Computed values

- NO on clean Mo(110), 0.89 intact molecules per nm²: r2SCAN+rVV10 net Bader charge on the adsorbate -1.47 e, work function change on adsorption 0.12 eV, magnitude of the adsorbate's Hirshfeld spin moment 0.00 μB
- CH<sub>3</sub>CH<sub>2</sub>OH/Ru(0001) with 1.3 preadsorbed C6H5C2H5 per nm², 1.59 nm² cell, PhEt: ethylbenzene: rev-vdW-DF2 net Bader charge on the adsorbate -0.04 e, work function change on adsorption -0.27 eV, highest harmonic wavenumber of the adsorbate 3360 cm-1